r2SCAN gives monoclinic LiGa₂SbO₆ in C2/c an energy of formation of -1.94 eV/atom.
r2SCAN gives CaZnGe in P63/mmc a field gradient's asymmetry (Ge) of 0.00, a quadrupole coupling size (Ge) of 4.49 MHz and a highest NQR line (Ge) of 0.749 MHz.
r2SCAN gives orthorhombic Pd₃Au₂Ga in Cmmm a states at Fermi level with spin-orbit coupling of 0.26 per eV per atom.
r2SCAN predicts that monoclinic Sr₂Ir₂In₃ in C2/m has a states at the Fermi level per eV per atom of its element (Sr 4d) of 0.27, a states at the Fermi level per eV per atom of its element (Ir 5d) of 0.34, a states at the Fermi level per eV per atom of its element (In 5s) of 0.040 and a states at the Fermi level per eV per atom of its element (In 5p) of 0.32.
r2SCAN gives LuZn3N3 in P63/mmc an electron density of states mass of 0.14 m_e, an effective density of conduction states at 300 K of 1.3e+18 per cm³, a distance to the next conduction band of 1.09 eV, a hole mass of 0.82 m_e, a hole density of states mass of 1.5 m_e and an effective density of valence states at 300 K of 4.7e+19 per cm³.
r2SCAN predicts that monoclinic LaRhGe in P2₁/c has an interband ε2 (0.5 eV) of 77, an interband ε2 (0.75 eV) of 48, an interband ε2 (1 eV) of 33, an interband ε2 (1.25 eV) of 25, an interband ε2 (1.5 eV) of 24 and an interband ε2 (2 eV) of 17.
r2SCAN gives tetragonal La₂PdPt₃Si₄ in P4̄m2 an interband ε2 (0.5 eV) of 56, an interband ε2 (0.75 eV) of 43, an interband ε2 (1 eV) of 34, an interband ε2 (1.25 eV) of 21, an interband ε2 (1.5 eV) of 15 and an interband ε2 (2 eV) of 11.
r2SCAN predicts that tetragonal HfFe₂Al₅ in I4/mmm has a magnetisation of 0.45 T and a spin polarisation at Fermi level of -63 %.
r2SCAN predicts that SrRhGa3 in I4mm has a plasma frequency of 5.41 eV, a rms Fermi velocity of 6.49 ×10⁵ m/s, a resistivity times mean free path of 11.7 ×10⁻¹⁶ Ω m², a lowest plasma frequency of 4.60 eV, a highest plasma frequency of 5.78 eV and a resistivity times mean free path along best axis of 10.2 ×10⁻¹⁶ Ω m².
r2SCAN predicts that tetragonal Y₅RhZn₄ in P4/mmm has a wavelength (dip in reflectance) of 420 nm and a reflectance (dip in reflectance) of 44 %.
r²SCAN+rVV10 predicts that C13H17NO4S in P21 has a theoretical least direct gap of 4.43 eV.
r²SCAN+rVV10 gives rhombohedral Rb₈AuI₄Cl₃ in R3̄m a mean Bader basin volume (Rb) of 29.9 Å³, a mean Bader basin volume (Au) of 51.7 Å³, a mean Bader basin volume (I) of 61.7 Å³ and a mean Bader basin volume (Cl) of 42.1 Å³.